{"formula": "InGaZnO4 (amorphous, low density, 5.53 g/cm³)", "case": "O atom (bonded to 3 In and 1 Zn; 2.66 Å from the defect) at an O vacancy (charge 0; the missing O was bonded to 3 In and 1 Zn; nearest metals In at 1.7 Å, Zn at 2.0 Å, In at 2.5 Å, In at 2.9 Å and In at 2.9 Å)", "xc": "HSE06 on r2SCAN geometries", "remark": "such values missed their lab check; a learned potential made the glass", "¹⁷O quadrupole coupling constant (C_Q) [MHz]": -3.59}